{"compound": "Au4N3F3", "space_group": "C2, #5", "method": "DFT-PBE", "lattice constant a [Å]": 11.19, "lattice constant b [Å]": 4.263, "lattice constant c [Å]": 8.102, "density [g/cm³]": 9.514, "mean distance to the nearest neighbour [Å]": 2.042, "β of the conventional cell [°]": 126.8}
{"compound": "Co4HfZrSi4", "space_group": "Cmmm, #65", "method": "DFT-PBE", "lattice constant a [Å]": 5.290, "lattice constant b [Å]": 9.663, "lattice constant c [Å]": 5.290, "density [g/cm³]": 7.587, "mean distance to the nearest neighbour [Å]": 2.376, "shortest distance from Zr to its first shell of neighbours [Å]": 2.892}